We ran DFT (PBEsol) on trigonal Mg4HfSiO8 in P3m1 and found that its theoretical band-gap energy is 4.10 eV.
We ran DFT (PBEsol) on UFe3B2 in P6/mmm (+3% biaxial strain in the (0001) plane) and found that its theoretical band-gap energy is 0.00 eV.